Simulation summary

With r2SCAN+U, we obtain for CsMnF4·2H2O (C2/c) an rms displacement of F along the a axis at 298 K of 0.145 Å, a r.m.s. amplitude of vibration of fluorine parallel to the b axis at 298 K of 0.169 Å and a root-mean-square displacement of fluorine along the c axis at 298 K of 0.171 Å. With DFT (r2SCAN), we obtain for TiW (Fd-3m) (remark: without LO-TO splitting) an ω_max(Γ) of 266 1/cm. With DFT (r2SCAN), we obtain for Li3GdP2 (P-3m1) (T = 300 K) a phonon frequency below which 50% of the heat is carried for a grain size of 100 nm of 72 1/cm and a phonon frequency below which 90% of the heat is carried for a grain size of 100 nm of 230 1/cm. With r2SCAN+U, we obtain for MgNi2O4 (I41/a) a sum of the 0 K compliance matrix elements S11 and S12 of 6.41 1/TPa, a compliance coefficient S13 (0 K) of -4.21 1/TPa and a compliance coefficient S33 (0 K) of 9.89 1/TPa. Calculations on Y6AsO12 (R-3) with DFT (r2SCAN) yield a root-mean-square displacement of Y along one axis at 0 K of 0.037 Å, a root-mean-square displacement of As along one axis at 0 K of 0.033 Å and a root-mean-square displacement of O along one axis at 0 K of 0.055 Å. Calculations on the 3d5/2 core orbital of tin in stannite-type Ag2ZnSnS4 with hybrid DFT (HSE06) yield a binding energy below the valence band edge of 483.14 eV. Calculations on CaCuP (P63/mmc) with r2SCAN + spin-orbit coupling (remark: The undoped crystal's own electrons and holes change the coefficient by 10 μV/K or more up to 10¹⁹ per cm³ at 300 K, up to 10²⁰ at 600 K and up to 10²⁰ at 900 K, and the second set's often at heavier doping and lower temperature too. Those values hang on the overlap, and on giving electrons and holes the same relaxation time. r2SCAN can close a real gap. HSE06 gives these bands a gap of 0.40 eV) yield an intrinsic Seebeck coefficient at 300 K of 13 uV/K, an intrinsic Seebeck coefficient at 600 K of 21 uV/K and an intrinsic Seebeck coefficient at 900 K of 24 uV/K. Calculations on BaZr(BO3)2 (R-3c) with DFT (r2SCAN) yield a root-mean-square displacement of barium along the c axis at 298 K of 0.106 Å, a root-mean-square displacement of barium perpendicular to the c axis at 298 K of 0.099 Å, a root-mean-square displacement of zirconium along the c axis at 298 K of 0.089 Å, a root-mean-square displacement of zirconium perpendicular to the c axis at 298 K of 0.069 Å, a root-mean-square displacement of boron along the c axis at 298 K of 0.094 Å and a root-mean-square displacement of boron perpendicular to the c axis at 298 K of 0.081 Å. Calculations on electrons in monticellite (CaMgSiO4) (Pnma) with r2SCAN + spin-orbit coupling yield a thermopower at 600 K for a doping level of 1e+18 cm⁻³ of -486 uV/K, a thermopower at 600 K for a doping level of 1e+19 cm⁻³ of -291 uV/K and a thermopower at 600 K for a doping level of 1e+20 cm⁻³ of -120 uV/K. With r2SCAN + spin-orbit coupling, we obtain for electron transport in Y(SeO4)F (C2/m) a peak relaxation-time-normalized power factor at 300 K with S at least 100 μV K⁻¹ in absolute value of 8.4 ×10¹⁰ W/(m K² s). Calculations on holes in Pt4SeS3 (P-4m2) with r2SCAN + spin-orbit coupling (remark: The undoped crystal's own electrons and holes change the coefficient by 10 μV/K or more up to 10¹⁸ per cm³ at 600 K and up to 10¹⁹ at 900 K, and the second set's often at heavier doping and lower temperature too. Those values hang on the gap, and on giving electrons and holes the same relaxation time. r2SCAN usually makes a gap too narrow. HSE06 gives these bands a gap of 1.44 eV) yield a thermopower at 600 K for a doping level of 1e+18 cm⁻³ of 422 uV/K, a thermopower at 600 K for a doping level of 1e+19 cm⁻³ of 474 uV/K, a thermopower at 600 K for a doping level of 1e+20 cm⁻³ of 297 uV/K and a thermopower at 600 K for a doping level of 1e+21 cm⁻³ of 154 uV/K. Calculations on Ag3In2(PO4)3 (C2/c) with DFT (r2SCAN) (remark: without LO-TO splitting) yield an ω_max(Γ) of 1132 1/cm. With HSE06 + spin-orbit coupling, we obtain for electron transport in KPO2F2 (Pnma) a maximum PF/τ at 300 K of 3.1 ×10¹⁰ W/(m K² s), a maximum PF/τ at 600 K of 8.7 ×10¹⁰ W/(m K² s) and a maximum PF/τ at 900 K of 16 ×10¹⁰ W/(m K² s). Calculations on electron transport in ScSnSe3 (Cmc21) with HSE06 + spin-orbit coupling yield a thermopower at 300 K for a doping level of 1e+18 cm⁻³ of 2 uV/K, a thermopower at 300 K for a doping level of 1e+19 cm⁻³ of 2 uV/K, a thermopower at 300 K for a doping level of 1e+20 cm⁻³ of 2 uV/K and a thermopower at 300 K for a doping level of 1e+21 cm⁻³ of 3 uV/K. Calculations on Ba(OH)Cl (Pnma) with DFT (r2SCAN) yield a dNN(O–H) of 0.97 Å, a dNN(H–Cl) of 2.39 Å and a dNN(Ba–O) of 2.62 Å. Calculations on ZrGeTeSe3 (Cmc21) with r2SCAN+rVV10 yield an rms displacement of Zr along the a axis at 298 K of 0.077 Å, a r.m.s. amplitude of vibration of zirconium parallel to the b axis at 298 K of 0.101 Å, a root-mean-square displacement of zirconium along the c axis at 298 K of 0.086 Å, an rms displacement of Ge along the a axis at 298 K of 0.093 Å, a r.m.s. amplitude of vibration of germanium parallel to the b axis at 298 K of 0.111 Å and a root-mean-square displacement of germanium along the c axis at 298 K of 0.093 Å.